DFT-r2SCAN run on (100)-oriented Ga2Al4O9 surface [C2/m] finished: surface energy per unit area = 0.8 J/m^2
r²SCAN+rVV10 run on (101)-oriented CuMg2AlSe4 surface [I-42m] finished: surface energy per unit area = 0.7 J/m^2
r²SCAN+U run on (121)-oriented MgNiGeO4 surface [Pnma] finished: surface energy per unit area = 1.4 J/m^2
r²SCAN+rVV10 run on (001)-oriented Ag2MgGeTe4 surface [I-42m] (remark: may be polar) finished: surface energy per unit area = 0.8 J/m^2
r²SCAN+rVV10 run on (101)-oriented Zn2Sn2As3P surface [C2] finished: surface energy per unit area = 0.9 J/m^2
DFT-PBEsol run on (001)-oriented Ti8CN4 surface [P-4m2] finished: surface energy per unit area = 2.0 J/m^2
r²SCAN+rVV10 run on BaAs2 [Pc], (010) surface finished: surface energy per unit area = 0.7 J/m^2
DFT-r2SCAN run on (13-1)-oriented CaMg11Al surface [C2/m] finished: surface energy per unit area = 0.8 J/m^2
DFT-r2SCAN run on (21-30)-oriented Laves phase Mg2Cu3Si surface finished: surface energy per unit area = 1.5 J/m^2
DFT-r2SCAN run on (0001)-oriented Ce2Co12P7 surface [P-6] finished: surface energy per unit area = 1.9 J/m^2
DFT-r2SCAN run on (312)-oriented V6NiSi surface [Pm-3] finished: surface energy per unit area = 2.7 J/m^2
DFT-r2SCAN run on (11-1)-oriented Mg8Hg3PdS12 surface [P1] finished: surface energy per unit area = 0.5 J/m^2
DFT-r2SCAN run on (100)-oriented sodalite-type Ca4Al6O12Te surface finished: surface energy per unit area = 1.7 J/m^2
r²SCAN+U+rVV10 run on (1-10)-oriented Gd3CuO6 surface [P-1] finished: surface energy per unit area = 1.1 J/m^2
DFT-r2SCAN run on (001)-oriented Cu4Mo5O17 surface [P-1] finished: surface energy per unit area = 0.4 J/m^2
DFT-r2SCAN run on V4Pt2CN [P-3m1], (10-10) surface finished: surface energy per unit area = 2.1 J/m^2
DFT-r2SCAN run on (102)-oriented Fe11Os5 surface [P4/mmm] finished: surface energy per unit area = 3.0 J/m^2
DFT-r2SCAN run on (011)-oriented Hf4AlC2 surface [Cmcm] finished: surface energy per unit area = 2.3 J/m^2
DFT-r2SCAN run on (10-1)-oriented HfTa5C5 surface [Cm] finished: surface energy per unit area = 2.1 J/m^2
r²SCAN+rVV10 run on LiBiF4 [I41/a], (100) surface finished: surface energy per unit area = 0.6 J/m^2
DFT-r2SCAN run on (110)-oriented Cs24Pr7LuO24 surface [Cm] (remark: may be polar) finished: surface energy per unit area = 0.3 J/m^2
DFT-r2SCAN run on (100)-oriented half-Heusler ScRhTe surface finished: surface energy per unit area = 1.2 J/m^2
DFT-r2SCAN run on Li3TlNb8O22 [P1], (100) surface finished: surface energy per unit area = 0.8 J/m^2
DFT-r2SCAN run on (010)-oriented Pd4Te surface [Fdd2] finished: surface energy per unit area = 0.9 J/m^2
DFT-r2SCAN run on (10-11)-oriented Sc4SnN3 surface [P6_3/mmc] finished: surface energy per unit area = 1.6 J/m^2
DFT-r2SCAN run on Ag16Ge7RuO24 [P1], (100) surface finished: surface energy per unit area = 0.7 J/m^2
r²SCAN+rVV10 run on (11-1)-oriented ScTeSe4 surface [C2/m] finished: surface energy per unit area = 0.3 J/m^2
DFT-r2SCAN run on (101)-oriented MnNi15Zn4 surface [P4/mmm] finished: surface energy per unit area = 2.3 J/m^2
DFT-r2SCAN run on La2Pd5Cu5 [Pmmm], (011) surface finished: surface energy per unit area = 1.5 J/m^2
DFT-r2SCAN run on (0001)-oriented K2SO3 surface [P-3m1] (remark: may be polar) finished: surface energy per unit area = 0.6 J/m^2
DFT-r2SCAN run on (201)-oriented Ti5Ge2Si2 surface [Cmce] finished: surface energy per unit area = 1.8 J/m^2
DFT-r2SCAN run on (110)-oriented Ga8As7N surface [F-43m] finished: surface energy per unit area = 0.6 J/m^2